{"compound": "trigonal Mg₂EuAs₂", "space_group": "P-3m1", "system": "biaxially strained by -1.5% in the (0001) plane", "method": "PBEsol+D3(BJ)+U", "largest local magnetic moment (spin contribution) [μB]": 6.732, "strain-induced change in total energy [meV per atom]": 4.412, "average in-plane stress (σ_xx + σ_yy)/2 (tensile > 0) [GPa]": -2.045}
{"compound": "orthorhombic TaW₃", "space_group": "Immm", "method": "r2SCAN meta-GGA", "intrinsic resistivity at 300 K [μΩ cm]": 4}
{"compound": "chalcopyrite copper indium disulfide", "space_group": "I-42d", "method": "r2SCAN meta-GGA", "bulk modulus [GPa]": 74, "expt.": "bulk modulus 71.1 GPa (chalcopyrite)"}
{"compound": "orthorhombic MoCo₂", "space_group": "Cmcm", "system": "at 10 GPa", "method": "r2SCAN meta-GGA", "remark": "without LO-TO splitting", "highest-frequency Γ mode without LO–TO splitting [1/cm]": 313}